Simulation summary

- CuSeS<sub>3</sub> (C2): r2SCAN+rVV10 enthalpy of formation 0.03 eV/atom
- Cr<sub>5</sub>S<sub>6</sub> (C2/m): DFT (r2SCAN) enthalpy of formation -0.97 eV/atom
- ordered Hf<sub>0.5</sub>Zr<sub>0.5</sub>O (P-6): DFT (r2SCAN) average volume per atom 12.7 Å³ per atom
- YAl<sub>4</sub>N<sub>5</sub> (Pmn2<sub>1</sub>): DFT (r2SCAN) net magnetization 0.00 μ_B/atom
- ScTh<sub>3</sub>P<sub>2</sub>O<sub>3</sub>N (P3m1): Slack's formula on r2SCAN's elastic constants lattice thermal conductivity at 300 K from the Slack model 12.4 W/m-K
- InNbF<sub>8</sub> (I4/m): r2SCAN+rVV10 mass per unit volume 2.67 g/cm3, cohesive energy 4.60 eV/atom
- La<sub>2</sub>Co<sub>3</sub>Ru (R-3m), no spin: DFT (r2SCAN) mass per unit volume 9.33 g/cm3, cohesive energy 4.60 eV/atom, total DOS at the Fermi energy 1.202 per eV per atom
- Ti4FeC3 (Pmma): DFT (r2SCAN) bulk modulus B 162 GPa
- CrRu<sub>3</sub>Si<sub>4</sub> (P2<sub>1</sub>): DFT (r2SCAN) maximum local moment m<sub>max</sub> 2.23 μB, magnetization 0.00 T, magnitude of the spin polarization at the Fermi level 0.00 %, FM stabilisation energy against the most favourable competing order -32.2 meV per magnetic atom
- Sr<sub>2</sub>VO<sub>4</sub>F (P2<sub>1</sub>/c): DFT (r2SCAN) enthalpy of formation -3.33 eV/atom
- Ga<sub>2</sub>AlSbTe<sub>6</sub> (P1): r2SCAN+rVV10 calculated band-gap energy 0.17 eV
- SnIrO<sub>4</sub> (P2<sub>1</sub>/c): r2SCAN+rVV10 maximum local moment m<sub>max</sub> 0.21 μB, magnetization 0.00 T, magnitude of the spin polarization at the Fermi level 0.00 %, FM stabilisation energy against the most favourable competing order -5 meV per magnetic atom
- NbSeO<sub>4</sub> (P1): r2SCAN+rVV10 enthalpy of formation -1.94 eV/atom
- InOsO<sub>4</sub> (P-42<sub>1</sub>m): DFT (r2SCAN) maximum local moment m<sub>max</sub> 1.16 μB, magnetization 0.00 T, FM stabilisation energy against the most favourable competing order -194 meV per magnetic atom
- In<sub>2</sub>Ga<sub>11</sub>N<sub>8</sub> (R3m), no spin: DFT (r2SCAN) average volume per atom 14.1 Å³ per atom
- brannerite-type magnesium metavanadate: DFT (r2SCAN) net magnetization 0.00 μ_B/atom